First-principles data

Within r2SCAN, tetragonal Co2FeMn (P4/mmm, no. 123) is found to have a net transport spin polarization along the majority-spin direction of 77 %, a largest principal value of the plasma frequency tensor of 4.48 eV, a resistivity–mean free path product of 14.1 10⁻¹⁶ Ω m², a highest ρλ among the transport axes of 14.8 10⁻¹⁶ Ω m², an rms Fermi velocity of 4.28 10⁵ m/s and a plasma frequency ω_p along c of 4.48 eV.
Within HSE06, SrTeO4 (Pbcn) is found to have a computed direct band gap of 4.34 eV.
Within G₀W₀@r2SCAN (with r2SCAN's spin-orbit coupling added), vacancy-ordered double perovskite Cs2HfI6 is found to have a computed direct bandgap E_g,dir (G0W0 with SOC) of 3.82 eV and a computed energy difference between the lowest direct and fundamental quasiparticle gaps (G₀W₀ including spin–orbit coupling) of 0.00 eV.
monoclinic HfNb2O12Y4 (C2/m, no. 12) (gap: HSE06, wavelength: 589, thickness: 500) was studied in r2SCAN with independent particles and HSE06's gap, at 589 nm, where its refractive index n at 589 nm (below the direct band gap) equals 2.19 and its refractive-index anisotropy Δn at 589 nm (when below the direct energy gap) equals 0.281.
cubic SiTe2 (I-43m, no. 217) was studied in r2SCAN+rVV10, where its formation enthalpy equals -0.01 eV/atom.
Within r2SCAN+rVV10, monoclinic GeNa3Te3 (P2_1/c, no. 14) is found to have a bulk modulus of 20 GPa.
Within HSEsol, tetragonal Cu16PbSi7Te32Zn8 (P-42m, no. 111) is found to have a formation enthalpy of -0.29 eV/atom.
tetragonal LiRu4Ta3(213) (I4/mmm, no. 139) was studied in r2SCAN, where its vacuum work function equals 3.92 eV.
Within r2SCAN+rVV10, cubic CoS (F-43m, no. 216) is found to have a bulk modulus of 71 GPa.
monoclinic Hf2RbS4(001) (P2_1/m, no. 11) was studied in r2SCAN, where its vacuum work function equals 0.93 eV.
In2GaN3 (Cc) was studied in DD-RSH-CAM with spin-orbit coupling, where its computed smallest vertical gap relative to the band gap E_g, both from DD-RSH-CAM equals 0.00 eV.
monoclinic Ag2CdSSiTe3 (Cm, no. 8) was studied in HSE06+D3, where its atomic volume equals 27.5 Å³/atom.
As measured, O2Ti (phase not stated) has a band gap of 3.2 eV (pure). Within r2SCAN, monoclinic O2Ti (C2/m, no. 12) is found to have a computed E_g of 2.63 eV.
Within HSEsol, Mg13Cd7Zn14SnSe35 (P1) is found to have a computed E_g of 1.32 eV.
tetragonal O20Ta19 (I4_1/amd, no. 141) was studied in r2SCAN, where its ρ equals 12.91 g/cm³, its energy above the convex hull of competing phases equals 24 meV per atom, its cohesive energy equals 7.55 eV/atom and its DOS at E_F equals 0.26 per eV per atom.
Within r2SCAN, orthorhombic In2Rh (Fddd, no. 70) is found to have a formation enthalpy of -0.42 eV/atom.
The (11-21) surface of Mg9Zn3As4Te6 (P3m1) was studied in r2SCAN+rVV10, where its γ_surf equals 0.73 J m⁻².
In experiments on MnO4W (huebnerite, P2/c), the density is 7.2 g/cm³ (mineral, from specific gravity). Within r2SCAN+U, orthorhombic MnO4W (Cmcm, no. 63) is found to have a ρ of 5.84 g/cm³ and an energy above the convex hull of competing phases of 74 meV per atom.
Within r2SCAN, monoclinic Lu2N8ReSc4(001) (C2/m, no. 12) is found to have a γ_surf of 1.13 J m⁻².
Within r2SCAN, tetragonal Al3SiSr (P4/nmm, no. 129) is found to have a bulk modulus of 61 GPa.
Within HSE06, monoclinic O20S3Te6 (Pm, no. 6) is found to have a computed direct band gap of 3.51 eV.
The (100) surface of K2MgZnAs2 (P-4m2) was studied in r2SCAN+rVV10 (remark: about 0.3 eV more on a face of like energy), where its ionization potential (semilocal DFT) equals 3.12 eV and its electron affinity at the semilocal level equals 1.98 eV.
Within r2SCAN, cubic GeNi4Zn3(110) (Im-3m, no. 229) (no spin) is found to have a γ_surf of 1.41 J m⁻².
Within r2SCAN, Sc2B3C (P6/mmm) is found to have a formation enthalpy of -0.82 eV/atom.
Within r2SCAN, rhombohedral FeIr3La2 (R-3m, no. 166) is found to have a total magnetic moment per atom of 0.00 μB per atom.
In experiments on TiP2 (phase not stated), the density is 4.272 g/cm³ (X-ray). Within r2SCAN, TiP2 (I4/mcm) is found to have a ρ of 4.03 g/cm³, an energy above the convex hull of competing phases of 37 meV per atom, a cohesive energy of 4.67 eV/atom and a DOS at E_F of 0.16 per eV per atom.
The (001) surface of Sr2InTaO6 (P21/c) was studied in r2SCAN, where its γ_surf equals 1.27 J m⁻².
CaCu2O4 (I41/a) was studied in HSE06, where its computed direct band gap equals 2.33 eV, its ρ equals 5.01 g/cm³ and its energy above the convex hull of competing phases equals 29 meV per atom.
hexagonal C2HfTa2Zn (P6_3/mmc, no. 194) was studied in r2SCAN, where its formation enthalpy equals -0.64 eV/atom.
Within r2SCAN, orthorhombic AgMnO16Sn6 (Pmmm, no. 47) is found to have a bulk modulus of 198 GPa.
Within r2SCAN, Er7Os4Ag3 (P4/mmm) is found to have a G of 47 GPa and a modulus of elasticity in tension of 122 GPa.
cubic Ag7MnO12 (F-43m, no. 216) was studied in r2SCAN, where its formation enthalpy equals -0.34 eV/atom.